Simulation summary

LuCu5S4 (P-1), no spin
functional: PBE
energy of formation: -0.59 eV per atom

Cr4Cu2TeSe5Cl2 (P21, #4)
functional: r2SCAN
energy of formation: -0.78 eV per atom

Lu4O5S (P-3m1, #164)
functional: PBE
energy of formation: -3.26 eV per atom

CaSbO2I (Cmcm)
functional: r2SCANh
energy of formation: -2.02 eV per atom

KBF4 (I-42m)
functional: PBE
energy of formation: -3.02 eV per atom
measured: KBF4 (Pnma): formation enthalpy -1881.5 kJ/mol (298 K)

NiP2 (R-3)
functional: r2SCAN
energy of formation: -0.16 eV per atom
measured: NiP2 (C2/c): formation enthalpy -30.9 kcal/mol (298 K)

Cs4KLiGa2F12 (R-3m)
functional: r2SCAN
energy of formation: -3.09 eV per atom

GaNaCs2F6 (P-3m1, #164)
functional: r2SCAN
energy of formation: -3.03 eV per atom

Sn5Ca3 (P21/m, #11)
functional: r2SCAN
energy of formation: -0.53 eV per atom

LaCoI (P-3m1)
functional: r2SCAN+rVV10
energy of formation: -0.83 eV per atom

ScCrF5 (C2/c)
functional: r2SCAN+U+rVV10
energy of formation: -3.56 eV per atom

PdBa (Cmcm, #63)
functional: r2SCAN+rVV10
energy of formation: -0.56 eV per atom

ZnPd2Lu (Fm-3m, #225)
functional: PBE
energy of formation: -0.74 eV per atom

LiScHf2N4 (I-4m2)
functional: r2SCAN
energy of formation: -1.82 eV per atom

NaSnN (P63mc)
functional: HSEsol
energy of formation: -0.12 eV per atom

V5Ge3 (I4/mcm, #140)
functional: r2SCAN
energy of formation: -0.42 eV per atom
measured: formation enthalpy -331.8 kJ/mol (tetragonal, 298 K)

MnEu4S5 (I4/m, #87)
functional: PBE
energy of formation: -1.81 eV per atom

AgFe2O4 (R3m)
functional: r2SCAN
energy of formation: -1.10 eV per atom

ZrCrOF5 (P1, #1)
functional: r2SCAN+U
energy of formation: -3.47 eV per atom

Li5CuS3 (P3m1)
functional: r2SCAN
energy of formation: -1.29 eV per atom

TaAg2NaO4 (P2/c, #13)
functional: r2SCAN
energy of formation: -1.84 eV per atom

Ta2LaO6 (Fm-3m, #225)
functional: r2SCAN
energy of formation: -3.24 eV per atom

La4As3 (I-43d, #220)
functional: r2SCAN
energy of formation: -1.53 eV per atom

NiCaSi2O6 (C2/c, #15)
functional: r2SCAN
energy of formation: -2.79 eV per atom

Rh2LuSb (Fm-3m, #225)
functional: r2SCAN
energy of formation: -0.78 eV per atom

PtKO2 (Cmcm, #63)
functional: r2SCAN
energy of formation: -1.06 eV per atom

natrite (sodium carbonate), treated as non-magnetic
functional: r2SCAN
energy of formation: -1.88 eV per atom
measured: Na2CO3 (C2/m): formation enthalpy -1130.7 kJ/mol (298.15 K)

potassium tetraiodoaurate (I4/mcm, #140)
functional: HSE06
energy of formation: -0.57 eV per atom

RbKO2 (P-62m)
functional: r2SCAN
energy of formation: -1.13 eV per atom

Pt2PdK6 (Immm, #71), treated as non-magnetic
functional: PBE
energy of formation: 0.03 eV per atom

Sn2AgLu (P4/mmm, #123)
functional: r2SCAN
energy of formation: -0.34 eV per atom

Tc5SiB2 (I4/mcm, #140)
functional: r2SCAN
energy of formation: -0.34 eV per atom